* monoclinic hafnium oxide, F_i-Nb_Hf, charge +1, spin 1/2, about C1 symmetry, nucleus: Nb with 7 O at 1.90 to 2.28 Å, part of the defect, 3.88 Å from the atom with the most spin: PBEsol on HSE06 geometries net spin on the atom (in its Voronoi cell) 0.000 electrons
* gallium nitride, Fe_Ga-B_Ga, charge 0, spin 5/2, about C1 symmetry, nucleus: Ga with 4 N at 1.94 to 1.95 Å, 3.22 Å from the atom with the most spin: r²SCAN on HSE06 geometries net spin on the atom (in its Voronoi cell) 0.011 electrons
* 4H-SiC (P63mc), Ir on Si's site, 4H polytype, charge 0, spin 1/2, on the hexagonal site of Si, about Cs symmetry, nucleus: Si with 4 C at 1.88 to 1.89 Å, 3.11 Å from the atom with the most spin: PBEsol on HSE06 geometries net spin on the atom (in its Voronoi cell) 0.023 electrons
* A-lanthanum oxide, V_O-Al_La, charge -1, spin 1/2, on the O site with 4 La at a mean 2.39 Å, about Cs symmetry, nucleus: La with 7 O at 2.33 to 2.73 Å, 3.85 Å from the atom with the most spin, mean of 2 alike: DD-PBE0 on HSE06 geometries net spin on the atom (in its Voronoi cell) 0.005 electrons
* zinc oxide, N_O-Ag_Zn, charge 0, spin 1, about C1 symmetry, nucleus: Zn with 3 O at 1.95 to 1.98 Å and 1 N at 1.98 Å, 1.98 Å from the atom with the most spin: PBEsol on HSE06 geometries (remark: the ground state is unsure) net spin on the atom (in its Voronoi cell) 0.040 electrons
* rutile tin dioxide (P42/mnm), In_Sn-Al_Sn, charge -1, spin 1/2, about Cs symmetry, nucleus: Sn with 6 O at 2.02 to 2.11 Å, 3.72 Å from the atom with the most spin: HSE06 net spin on the atom (in its Voronoi cell) 0.000 electrons
* rutile TiO2 (P42/mnm), Mo on Ti's site, charge 0, spin 1, about C2h symmetry, nucleus: Ti with 6 O at 1.93 to 1.98 Å, 3.58 Å from the atom with the most spin, mean of 2 alike: DD-PBE0 on HSE06 geometries net spin on the atom (in its Voronoi cell) 0.032 electrons
* silicon, interstitial vanadium atom paired with Au on a lattice site, charge +1, spin 1/2, about C2v symmetry, nucleus: Si with 3 Si at 2.33 to 2.36 Å and 1 Au at 2.40 Å, 4.65 Å from the atom with the most spin, mean of 2 alike: PBEsol on HSE06 geometries (remark: the ground state is unsure; may be spin-contaminated) net spin on the atom (in its Voronoi cell) -0.085 electrons